At the DFT-r2SCAN level, BaBiSbO6 (space group P312) shows a formation energy of -1.78 eV/atom.
At the DFT-r2SCAN level, ZnYAsO (space group R-3m) shows a formation energy of -2.03 eV/atom.
At the DFT-r2SCAN level, ZrBaNaSbO6 (space group P4_2/mmc) shows a formation energy of -2.68 eV/atom.
According to DFT-r2SCAN, Zr6Hf2C7 (space group P4_332) has a formation energy of -1.01 eV/atom.
According to r²SCAN+rVV10, PbIn2P2 (space group P6_3/mmc) has a formation energy of -0.16 eV/atom.
At the r²SCAN+rVV10 level, Al4GaSb5 (space group Cmc2_1) shows a formation energy of -0.22 eV/atom.
According to DFT-r2SCAN, AlGa2Zr (space group I4/mmm) has a formation energy of -0.47 eV/atom.
According to DFT-r2SCAN, AlCuSi2P4 (space group P-42m) has a formation energy of -0.37 eV/atom.
At the r²SCAN+rVV10 level, La4AsP3 (space group Pm-3m) shows a formation energy of -1.82 eV/atom.
According to rev-vdW-DF2, Y3C5I (space group C2/m) has a formation energy of -0.52 eV/atom.
According to DFT-r2SCAN, VP2O7 (space group I2_12_12_1) has a formation energy of -2.40 eV/atom.
At the r²SCAN+rVV10 level, Ba5B3O9Br (space group P2_1) shows a formation energy of -3.03 eV/atom.
At the r²SCAN+U level, Ta2Ti24O53 (space group C2) shows a formation energy of -3.26 eV/atom.
According to DFT-r2SCAN, Nb3Al4O14 (space group P-1) has a formation energy of -2.95 eV/atom.
At the DFT-r2SCAN level, Cu2NaRb9O6 (space group C2/m) shows a formation energy of -1.09 eV/atom.
According to DFT-r2SCAN, ZnBeCo2 (space group P4/mmm) (spin-restricted) has a formation energy of 0.03 eV/atom.